Computed values

interstitial carbon near the 4H-SiC(11-20)/SiO2 interface (depth 6.3 Å on the 4H-SiC side of interface 2, 1-C/2-Si bonded at q = +2, 1-C/3-Si bonded at q = -2) was studied in HSE (remark: one site in one model), where its net spin moment (charge state -2) equals 0.00 μB, its length of the C atom's shortest bond, to C (charge state -2) equals 1.467 Å and its intrinsic atomic orbital (IAO) charge of the C atom (charge state -2) equals -0.98 e. an O vacancy with 2 N in place of 2 O beside it near the interface of Al2SiO5 on GaN(0001) (a-Al2SiO5/GaN(0001) Ga-face, interface 1, 0.8 Å into the a-Al2SiO5) was studied in HSE (remark: one site in one model; its depth differs with its charge), where its net spin moment (charge state 0) equals 0.00 μB. Within HSE, H_i in the interfacial region of Al2O3 on Ge(001) (2.2 Å into the amorphous Al2O3 from interface 2, the lower (001) face of Ge against Al2O3, bonded to 1 O at charge +1, bonded to 1 O at charge -1) (remark: one site in one model; the H stays a proton, with its electrons on the stack's own atoms) is found to have a net spin moment (charge state -1) of 0.00 μB, a length of the H atom's shortest bond, to O (charge state -1) of 0.983 Å and an intrinsic atomic orbital (IAO) charge of the H atom (charge state -1) of 0.38 e. an As vacancy near the interface of HfO2 on In-terminated InAs(001) (5.0 Å into the InAs from interface 1, the upper cation-terminated (001) face of InAs against HfO2, at a site bonded to 4 In) was studied in HSE (remark: one site in one model), where its net spin moment (charge state +2) equals 1 μB, its shortest distance across the vacancy, In-In (charge state +2) equals 4.29 Å and its largest Hirshfeld spin of one atom, on In (charge state +2) equals 0.40 μB. an N vacancy with added H near the interface of pseudomorphic Al0.25Ga0.75N on GaN(0001) (1.6 Å into the Al0.25Ga0.75N from interface 2, the N face, (000-1), of GaN against Al0.25Ga0.75N) was studied in HSE (remark: one site in one model), where its net spin moment (charge state 0) equals 0.00 μB, its length of the H atom's shortest bond, to Ga (charge state 0) equals 1.654 Å and its intrinsic atomic orbital (IAO) charge of the H atom (charge state 0) equals -0.22 e. Within HSE, Zn_Hf point defect close to the interface of amorphous HfO2 on amorphous InGaZn4O7 (1.7 Å from interface 1 in a-HfO2, coordinated by 7 O) (remark: one site in one model) is found to have a net spin moment (charge state -2) of 0.00 μB, a length of the Zn atom's shortest bond, to O (charge state -2) of 1.955 Å and an intrinsic atomic orbital (IAO) charge of the Zn atom (charge state -2) of 1.50 e. an adatom of Co on free-standing monolayer 1T-HfS2 was studied in HSE (remark: such sites, shapes and spins missed their lab check), where its net spin moment (charge +2) equals 3 μB, its distance from the Co atom to its nearest neighbour, S (charge +2) equals 2.27 Å, its height of the Co atom above the sheet's outer atomic plane (charge +2) equals 0.99 Å, its Bader charge of the Co atom (charge +2) equals 1.07 e, its net spin moment (charge +1) equals 2 μB and its distance from the Co atom to its nearest neighbour, S (charge +1) equals 2.26 Å. Within HSE, an O vacancy near the interface of orthorhombic HfO2(100) on amorphous SiO2 (0.7 Å into the orthorhombic HfO2 from interface 1, at a site bonded to 2 Hf) (remark: one site in one model) is found to have a net spin moment (charge state 0) of 0.00 μB and a shortest distance across the vacancy, Hf-Hf (charge state 0) of 3.30 Å. a Si dangling bond (backed by three O) with Al in place of the Si near the interface of SiO2 on Si0.75Ge0.25(001) strained to Si (3.6 Å into the amorphous SiO2 from interface 2) was studied in HSE (remark: one site in one model), where its net spin moment (charge state 0) equals 0.00 μB, its length of the Al atom's shortest bond, to O (charge state 0) equals 1.666 Å and its intrinsic atomic orbital (IAO) charge of the Al atom (charge state 0) equals 1.52 e. Within RPBE-D3(0) on r²SCAN+rVV10 geometries, one F atom on free-standing pristine graphene (at the transition state for passing through) (remark: bonds of the sheet break open) is found to have a net spin moment of 0.96 μB. Ga_Si near the interface of the Si3N4-capped polar faces of GaN (0.8 Å into the amorphous Si3N4 from interface 2, the N face, (000-1), of GaN against Si3N4, at a site bonded to 4 N) was studied in HSE (remark: one site in one model), where its net spin moment (charge state -1) equals 0.00 μB, its length of the Ga atom's shortest bond, to N (charge state -1) equals 1.839 Å and its intrinsic atomic orbital (IAO) charge of the Ga atom (charge state -1) equals 0.82 e. Within HSE, a near-interfacial V_O defect (neighbor substitution: 2 Hf → 2 Al) in the all-amorphous HfO2/InGaZnO4 heterostructure (distance from interface 1 into the amorphous HfO2: 0.0 Å) (remark: one site in one model; the defect moves or rebonds away from this site) is found to have a net spin moment (charge state +1) of 1 μB and a largest Hirshfeld spin of one atom, on O (charge state +1) of 0.65 μB.